formula; system; method; remark; result
bare α-Al₂O₃(1-102) slab; ordered monolayer of the phosphonic acid C12H27O3P (R-PO(OH)2 → RPO3H* + H*, R = dodecyl, H* on a surface anion); rev-vdW-DF2; "this kind of calculation missed its lab check; at one density or more, protons moved, so the layer isn't quite the equation's product"; grafting density that minimizes the energy per molecule (candidates 2.74 and 4.11) 4.11 molecules/nm²
unmodified iridium (111); ordered monolayer of the phosphonic acid C2H7O3P (R-PO(OH)2 → RPO3H* + ½ H2, R = ethyl); rev-vdW-DF2; this kind of calculation missed its lab check; optimal packing density among 3.93, 4.49 and 5.24 (lowest energy per molecule) 3.93 molecules/nm²
unmodified gold (111); ordered monolayer of the phosphonic acid C12H24F3O3P (R-PO(OH)2 → RPO3H* + ½ H2, R = 12,12,12-trifluorododecyl); rev-vdW-DF2; "this kind of calculation missed its lab check; without the herringbone reconstruction"; optimal packing density among 3.43, 3.92 and 4.58 (lowest energy per molecule) 4.58 molecules/nm²
unmodified rhodium (111); ordered monolayer of the thiol C7H8S (R-SH → RS* + ½ H2, R = benzyl); optB88-vdW on rev-vdW-DF2 geometries; this kind of calculation missed its lab check; optimal packing density among 3.22, 4.02 and 4.6 (lowest energy per molecule) 3.22 molecules/nm²
bare rutile SnO2(110); ordered monolayer of the phosphonic acid C2H7O3P (R-PO(OH)2 → RPO3H* + H*, R = ethyl, H* on a surface anion); BEEF-vdW on rev-vdW-DF2 geometries; "this kind of calculation missed its lab check; sensitive to the slab's thickness; at one density or more, not every molecule is bonded to the surface; at one density or more, a proton has passed between the heads, so the equation gives their average form; at one density or more, protons moved, so the layer isn't quite the equation's product"; optimal packing density among 2.33, 3.11 and 4.66 (lowest energy per molecule) 2.33 molecules/nm²
bare CoSi2(111), ending in a Si-Co-Si trilayer; ordered monolayer of the carboxylic acid C13H26O2 (R-COOH → RCOO* + ½ H2, R = dodecyl); rev-vdW-DF2; "this kind of calculation missed its lab check; at one density or more, includes a rearrangement of the surface"; optimal packing density among 3.28, 4.1 and 5.47 (lowest energy per molecule) 4.10 molecules/nm²
bare wurtzite ZnO(10-10); ordered monolayer of the sulfonic acid C18H38O3S (R-SO3H → RSO3* + H*, R = octadecyl, H* on a surface anion); BEEF-vdW on rev-vdW-DF2 geometries; this kind of calculation missed its lab check; optimal packing density among 2.39, 2.98 and 3.98 (lowest energy per molecule) 2.98 molecules/nm²
bare Ni(111); ordered monolayer of the carboxylic acid C12H24O3 (R-COOH → RCOO* + ½ H2, R = 11-hydroxyundecyl); r2SCAN+rVV10 on rev-vdW-DF2 geometries; this kind of calculation missed its lab check; optimal packing density among 3.85, 4.81 and 5.5 (lowest energy per molecule) 3.85 molecules/nm²